Computed values

GaZn<sub>3</sub>Nb<sub>2</sub> [R-3m, rhombohedral], neutral zinc vacancy defect, vs. pure elements, 24 atoms/cell
functional: PBEsol
E<sub>f</sub>: 1.72 eV

Zn<sub>2</sub>Ni<sub>3</sub>La [Cmcm, orthorhombic], (110) facet, thickness t = 18.4 Å
functional: WC
WF: 2.92 eV

CuIrTi<sub>4</sub>, (110)-oriented slab, ca. 8 Å thick, outermost copper exchanged for lithium
functional: HSE06
magnetic moment per atom: 0.34 μB per atom

TiS2, Bi substituting for S in a sheet, 1 in 24
functional: PBEsol
remark: doubtful
WF: 5.18 eV

Ca5MgTeS5 [Cm]
functional: HSE06
remark: doubtful: it includes the strain energy of another functional's geometry
enthalpy of formation: -2.04 eV per atom

orthorhombic VBaS<sub>3</sub>, (010) facet, thickness t = 22.8 Å
functional: PBEsol+DMFT
largest long-lived d-shell local moment in the paramagnetic state: 0.856 μ_B
largest instantaneous d-shell moment m<sub>inst</sub>: 1.876 μ_B
QP mass enhancement: 1.756

Cu<sub>4</sub>PtCo [P-3m1, trigonal], (10-10) facet, thickness t = 13.5 Å
functional: r²SCAN+rVV10
WF: 4.81 eV

Ir<sub>2</sub>Hf<sub>2</sub>La [I4/mmm, tetragonal]
functional: vdW-DF-cx
average DOS within approximately ±0.4 eV of the Fermi level: 0.786 states/eV per atom

IrMo<sub>5</sub>V<sub>6</sub> [Immm, orthorhombic]
functional: r2SCAN
lattice constant a: 4.313 Å
lattice parameter b: 6.089 Å
c-axis lattice parameter: 12.93 Å

In<sub>2</sub>Ti<sub>3</sub> [R-3m, rhombohedral], (0001) facet, thickness t = 4.9 Å
functional: PBEsol
magnetic moment per atom: 0.42 μB per atom

Pb<sub>2</sub>MgS<sub>2</sub>Se [I4/mmm, tetragonal], antimony atom occupying a selenium lattice site, 1 in every 5 substituted
functional: PBEsol+D3(BJ)
remark: doubtful: the moment doesn't fit the electron count, so bands are partly filled on this k-mesh
total spin moment per cell: 0.517 μ_B
maximum local spin moment: 0.070 μ_B

Sn<sub>3</sub>Pd<sub>12</sub>Ca [P4/mmm, tetragonal], gold atom occupying a palladium lattice site (site 2 of 5), dopant: Au, 4.17%
functional: r²SCAN+SOC
average DOS within approximately ±0.4 eV of the Fermi level: 0.409 states/eV per atom